Computed values

TiI₂O₇ (Cmc2₁) was studied in r2SCAN50, where its calculated maximum gap around the Fermi energy equals 6.992 eV and its calculated HOMO-LUMO gap equals 6.992 eV.
A neutral Al vacancy (VAl) (site 1 of 3) in In₂GaAl₃As₆ (P3m1) (simulation box of 36 atoms) was studied in HSE06, where its calculated maximum gap around the Fermi energy equals 0.345 eV, its calculated HOMO-LUMO gap equals 0.000 eV and its largest on-site spin moment equals 0.090 μ_B.
Within HSE06+D3(BJ), a neutral O interstitial defect (Oᵢ) in ordered HfSe₁.₅Te₀.₅ (Pm) (simulation box of 24 atoms) is found to have a calculated maximum gap around the Fermi energy of 0.987 eV and a calculated HOMO-LUMO gap of 0.987 eV.
Within HSE06, a neutral N vacancy (VN) (site 1 of 2) in ordered Ga₂.₅Al₀.₅NP₂ (Cm) (simulation box of 36 atoms) is found to have a calculated maximum gap around the Fermi energy of 0.639 eV and a calculated HOMO-LUMO gap of 0.000 eV.
MgBeSe2 (Cm) was studied in HSE06, where its calculated maximum gap around the Fermi energy equals 3.696 eV and its calculated HOMO-LUMO gap equals 3.696 eV.
Within HSE06, PrZnSbO (P4/nmm) is found to have a calculated maximum gap around the Fermi energy of 0.916 eV, a calculated HOMO-LUMO gap of 0.916 eV and a largest on-site spin moment of 1.884 μ_B.
Within r2SCAN, Si at the Sn position (SiSn) in kesterite-type Cu₂ZnSnS₄ (Si doping level: 12.5%) is found to have a calculated maximum gap around the Fermi energy of 0.585 eV and a calculated HOMO-LUMO gap of 0.585 eV.
ordered In₀.₆₂₅Ga₀.₃₇₅P (R3m) was studied in CAM-B3LYP (remark: doubtful: differences from other cells or methods may come from unequal k-meshes, smearings or other settings), where its calculated maximum gap around the Fermi energy equals 4.029 eV and its calculated HOMO-LUMO gap equals 4.029 eV.
Within HSE06, a sheet of CoC4N2H4Cl2 (remark: doubtful) is found to have a calculated maximum gap around the Fermi energy of 3.018 eV and a calculated HOMO-LUMO gap of 3.018 eV.
Within HSE06, AgCd₂GaTe₄ (I4̄2m) is found to have a calculated maximum gap around the Fermi energy of 1.342 eV and a calculated HOMO-LUMO gap of 1.342 eV.
MoO3-II (P21/m) was studied in DD-r2SCANH, where its calculated maximum gap around the Fermi energy equals 3.855 eV and its calculated HOMO-LUMO gap equals 3.855 eV. When MoO3 (α, orthorhombic, Pnma) is measured, the optical gap is 3.1 eV (powder, 298 K, approximate, UV-Vis diffuse reflectance).
Se at the Cl position (SeCl) in Rb₂ZrClBr₅ (I4mm) (1-in-4 replacement) was studied in LDA (remark: doubtful: the cell's symmetry or starting geometry may have kept it from a lower structure), where its calculated maximum gap around the Fermi energy equals 1.855 eV and its calculated HOMO-LUMO gap equals 0.000 eV.
Within PBEsol, ZnBi2O4 (C2/m) is found to have a calculated maximum gap around the Fermi energy of 1.684 eV and a calculated HOMO-LUMO gap of 1.684 eV.
Ce substituting for Th in CaThBr6 (Pmma) (25% Ce) was studied in HSE06+D3(BJ), where its calculated maximum gap around the Fermi energy equals 1.137 eV and its calculated HOMO-LUMO gap equals 1.137 eV.
A neutral Cu interstitial defect (Cuᵢ) in LaAuO₃ (P2₁/m) (simulation box of 30 atoms) was studied in r2SCAN+D4 (remark: doubtful), where its calculated maximum gap around the Fermi energy equals 0.833 eV.
Cl substituting for S (site 4 of 7) in HgZn7S7Te (Pm) (7.14% Cl) was studied in vdW-DF-cx, where its calculated maximum gap around the Fermi energy equals 0.458 eV and its calculated HOMO-LUMO gap equals 0.000 eV.